Q: What does GGA-PBE give for neutral $\mathrm{C_{i}}$ in W$_{3}$GeSi$_{5}$ (Cm) (supercell of 27 atoms)?
A: The mean density of states in a window of roughly ±0.4 eV centred on E$_{F}$ is 0.242 states/eV per atom.

Q: What does DFT-LDA give for a neutral C vacancy (site 1 of 2) in WC (R3m) (28-atom cell)?
A: The mean density of states in a window of roughly ±0.4 eV centred on E$_{F}$ is 0.418 states/eV per atom.